According to r2SCAN meta-GGA, Sn$_\text{Hg}$ in monoclinic ZnHgCdS$_3$ (P2$_1$, monoclinic) (1 in 6) has a substitution energy of 0.4 eV.

At the DFT (PBEsol) level, Mo substituting for Ag (site 1 of 2) in 4H-Ag (P63/mmc) (1 in 36) (remark: doubtful: the k-mesh, or the interpolation on it, may be too coarse) shows a lattice constant a of 2.860 Å and a lattice constant c of 9.400 Å.

At the PET-OMAD-S (machine-learned potential) level, CaLa13Zr2 (Amm2) (close pair) shows an interaction energy of the pair (negative for attraction) of -1.564 eV.

At the HISS level, orthorhombic CdAg$_2$SiSe$_2$Te$_2$ (Fmm2, orthorhombic) shows a theoretical smallest direct gap of 1.357 eV.

At the r2SCAN meta-GGA level, Ga$_\text{Si}$ (site 3 of 5) in monoclinic Sn$_6$GeSi$_5$ (Pm, monoclinic) (1 in 10) shows a lattice constant a of 7.401 Å, a lattice constant b of 4.240 Å, a lattice constant c of 10.50 Å, a mean distance from the doped site to its 4 nearest neighbours of 2.519 Å and a change in volume per atom of 0.344 %.

According to MS0, the (1 1 0) facet of tetragonal ZnFeTi$_4$ (P4/mmm, tetragonal) (8.3 Å film) (remark: doubtful: it includes the strain energy of another functional's geometry) has a surface energy of 2.1 J/m2.

According to HSE06+D3(BJ), neutral V$_\text{Se}$ (site 4 of 5) in monoclinic SnHf$_2$Se$_5$Te (Cm, monoclinic) (27-atom cell) has a theoretical gap between filled and empty levels of 0.000 eV.

At the r2SCAN meta-GGA level, Sn substituting for Ga (site 1 of 2) in Ga4Al2P3As3 (P-4m2) (1 in 16) (remark: doubtful) shows a substitution energy of 1.9 eV.

According to HSE06 hybrid DFT, the (1 0 1) facet of tetragonal Ga$_2$Te$_5$ (I4/m, tetragonal) (5.1 Å film) has a surface energy of 0.1 J/m2.

According to r2SCAN meta-GGA, a neutral Ag vacancy in NbCo4Ag (F-43m) (24-atom cell) has a mean outward shift of the defect site's first shell of neighbours of -0.032 Å and a largest shift of a host atom of 0.052 Å.

According to DFT (PBEsol), Co$_\text{Pt}$ in rhombohedral Ni$_3$Pt$_2$ (R$\bar{3}$m, rhombohedral) (1 in 14) has a lattice constant a of 2.637 Å, a lattice constant c of 30.99 Å, a mean distance from the doped site to its 12 nearest neighbours of 2.577 Å and a change in volume per atom of -1.142 %.

According to HSE06 hybrid DFT, a neutral Pt vacancy (site 2 of 5) in NbMnPt14 (P4/mmm) (32-atom cell) has a density of states within about 0.4 eV of the Fermi level of 0.647 states/eV per atom, a spin polarisation near the Fermi level of -8.63 % and a largest spin moment on one atom of 4.358 μB.